Compound, System, Theory, Remark, Result
"O-deficient site (V_O) with 2 H added, close to the a-HfO2/a-In3GaZn2O8 interface", "within non-crystalline In3GaZn2O8, 0.5 Å from interface no. 2", HSE06, one site in one model; one charge is only metastable; the glass itself may hold the carrier; this method missed its lab check, (+2/0) charge transition level above the VBM of amorphous In3GaZn2O8 3.11 eV
interstitial H atom in the vicinity of the a-Al2O3/a-In3GaZn2O8 interface, "2.8 Å from interface 1 in a-In3GaZn2O8, bonded to 1 O for q = +1 and to 1 In + 1 Zn for q = -1", HISS, one site in one model; one charge is only metastable; its depth differs with its charge; the same calculation in HSE06 missed its lab check, (+1/0) charge transition level above the VBM of amorphous In3GaZn2O8 5.52 eV